DFT results

A neutral N interstitial defect in AlMgSn2Sr (No. 119) (calculated in a cell of 45 atoms) was studied in vdW-DF-C09, where its average DOS within approximately ±0.4 eV of the Fermi level equals 0.359 states/eV per atom.
Within DFT-PBEsol, Mn-site Fe in GeMnY (No. 62) (sublattice concentration 1/8) is found to have an average DOS within approximately ±0.4 eV of the Fermi level of 0.806 states/eV per atom, a spin polarization P close to the Fermi level of 1.61 %, a total spin moment per cell of 0.816 Bohr magnetons and a largest single-site spin moment (m_max) of 3.082 Bohr magnetons.
Si-site As in Al3FeSi2Ti3 (No. 157) (sublattice concentration 1/6) was studied in DFT (LDA), where its average DOS within approximately ±0.4 eV of the Fermi level equals 0.782 states/eV per atom.
Within HSEsol, LaMg9Y2 (No. 166) is found to have an average DOS within approximately ±0.4 eV of the Fermi level of 0.694 states/eV per atom.
Ni-site Ag in IrNiY2 (No. 123) (sublattice concentration 1/8) was studied in DFT-HSE06, where its average DOS within approximately ±0.4 eV of the Fermi level equals 0.420 states/eV per atom.
Within DFT-HSE06, a neutral Ti-on-Zr antisite in ZrTiSn (P31m) (27-atom cell) is found to have an average DOS within approximately ±0.4 eV of the Fermi level of 0.525 states/eV per atom.
Re substituting for Mo in Nb3Mo3AgAl (R3) (16.7% Re) was studied in v2-sregTM, where its average DOS within approximately ±0.4 eV of the Fermi level equals 0.964 states/eV per atom.
WCoGe2Si2 (P4/mmm) was studied in r2SCAN+SOC, where its average DOS within approximately ±0.4 eV of the Fermi level equals 0.300 states/eV per atom.
Zn-site Cd in Mg3Pd2PtZn3 (No. 189) (sublattice concentration 1/9) was studied in r2SCAN+SOC, where its average DOS within approximately ±0.4 eV of the Fermi level equals 0.327 states/eV per atom.
Within SCAN+rVV10, neutral antisite Y on the Pt sublattice (site 1 of 3) in ordered YPt2Ge0.5Si1.5 (No. 115) (calculated in a cell of 30 atoms) is found to have an average DOS within approximately ±0.4 eV of the Fermi level of 0.371 states/eV per atom.
ordered HfPtSe1.5Te2.5 (No. 8) was studied in rVV10, where its average DOS within approximately ±0.4 eV of the Fermi level equals 0.251 states/eV per atom.
Within r2SCAN+D3(BJ), a neutral Ti-site vacancy (next to 3 N) in CNSi2Ti4 (No. 164) (calculated in a cell of 32 atoms) is found to have an average DOS within approximately ±0.4 eV of the Fermi level of 0.373 states/eV per atom.
Co2Pt3Ni (P4/mmm) was studied in LAK, where its average DOS within approximately ±0.4 eV of the Fermi level equals 0.794 states/eV per atom, its spin polarization P close to the Fermi level equals -65.86 % and its largest single-site spin moment (m_max) equals 2.244 Bohr magnetons.
Within N12, La3STe2 (No. 164) is found to have an average DOS within approximately ±0.4 eV of the Fermi level of 0.967 states/eV per atom.
Within DFT-PBEsol, O12SrW4 (No. 229) is found to have an average DOS within approximately ±0.4 eV of the Fermi level of 0.138 states/eV per atom.
A neutral Co-on-S antisite (5-fold site) in FeCo8S8 (Fm-3m) (34-atom cell) was studied in DFT-PBEsol, where its average DOS within approximately ±0.4 eV of the Fermi level equals 0.668 states/eV per atom, its spin polarization P close to the Fermi level equals -1.85 %, its total spin moment per cell equals 3.685 Bohr magnetons and its largest single-site spin moment (m_max) equals 1.935 Bohr magnetons.
Mn-site Ni in full-Heusler Co2GeMn (sublattice concentration 1/8) was studied in r2SCAN+rVV10, where its average DOS within approximately ±0.4 eV of the Fermi level equals 0.343 states/eV per atom, its spin polarization P close to the Fermi level equals 54.56 %, its total spin moment per cell equals 39.04 Bohr magnetons and its largest single-site spin moment (m_max) equals 3.267 Bohr magnetons.
Al-site In in AlCuY (No. 157) (sublattice concentration 1/9) was studied in DFT (LDA), where its average DOS within approximately ±0.4 eV of the Fermi level equals 0.601 states/eV per atom.
Within DFT-PBEsol, Gd-site Lu in Ca2GdO3 (No. 12) (sublattice concentration 1/4) is found to have an average DOS within approximately ±0.4 eV of the Fermi level of 0.331 states/eV per atom, a spin polarization P close to the Fermi level of -17.21 %, a total spin moment per cell of 6.902 Bohr magnetons and a largest single-site spin moment (m_max) of 6.866 Bohr magnetons.
Within HSE03, FePt2Ni (P4/mmm) (remark: doubtful: the run may have ended in a false, metastable or unconverged electronic or spin state) is found to have an average DOS within approximately ±0.4 eV of the Fermi level of 0.369 states/eV per atom and a spin polarization P close to the Fermi level of -52.10 %.
Pb substituting for Mg (next to 8 Pt and 4 Zn) in Mg3Pt4Zn (C2/m) (1 in 12) was studied in BEEF-vdW (remark: doubtful), where its average DOS within approximately ±0.4 eV of the Fermi level equals 0.248 states/eV per atom.
CaY6Se8 (Fm-3m) was studied in DFT (LDA) (remark: doubtful), where its average DOS within approximately ±0.4 eV of the Fermi level equals 0.415 states/eV per atom.
Bi substituting for Mn (12-fold site) in Mn4N (Pm-3m) (6.25% Bi) was studied in vdW-DF-cx (remark: doubtful), where its average DOS within approximately ±0.4 eV of the Fermi level equals 0.978 states/eV per atom, its spin polarization P close to the Fermi level equals 15.44 %, its total spin moment per cell equals 0.890 Bohr magnetons and its largest single-site spin moment (m_max) equals 2.653 Bohr magnetons.
Within DFT-r2SCAN, As substituting for Ge in Fe3Sn2Ge (P6/mmm) (1 in 6) (remark: not the ground state) is found to have an average DOS within approximately ±0.4 eV of the Fermi level of 0.519 states/eV per atom, a spin polarization P close to the Fermi level of -11.29 %, a total spin moment per cell of 44.27 Bohr magnetons and a largest single-site spin moment (m_max) of 2.638 Bohr magnetons.